Calculated properties

PET-MAD-S 1.6 (machine-learned potential) run on Hf4CN3 in Cmmm, -0.5% biaxial strain in the (001) plane finished: volume = 11.8 Å3/atom
SevenNet-0 (machine-learned potential) run on AlCo₂Ta in P4/mmm finished: shear modulus (VRH average) = 36.84 GPa, Hill-averaged Young's modulus = 103.7 GPa, elastic stiffness constant C11 = 222.5 GPa, elastic stiffness constant C12 = 157.2 GPa, elastic stiffness constant C13 = 171.0 GPa, elastic stiffness constant C33 = 240.7 GPa
WC run on LaBi2FeO6 in R3 (remark: doubtful: it includes the strain energy of another functional's geometry) finished: formation energy = -1.70 eV/atom
PET-MAD-S 1.6 (machine-learned potential) run on ordered Si₁.₅Ge₀.₅C in P3m1 finished: volume = 13.0 Å3/atom
GGA-PBEsol run on Ni₃O₆Te in R3 (remark: doubtful: the gap is so narrow that the bands may be inverted) finished: hole effective mass (harmonic mean over directions) = 2.550 mₑ
LDA run on HfTaGe2Si2 in C2 finished: electronic density of states near the Fermi level (within about 0.2 eV) = 0.287 states/eV per atom
LDA run on Co₂Fe₅Ni₃ in P2/m, uniaxial [010] strain of +2% finished: electronic density of states near the Fermi level (within about 0.2 eV) = 0.888 states/eV per atom, spin polarization near the Fermi level = -58.42 %, highest spin magnetic moment among all atomic sites = 2.646 μB, strain energy = 2.650 meV atom⁻¹, uniaxial tensile stress (negative in compression) = 3.977 GPa
PBE+U run on CoF₉K₃Ni₂ in C2/m finished: volume = 13.7 Å3/atom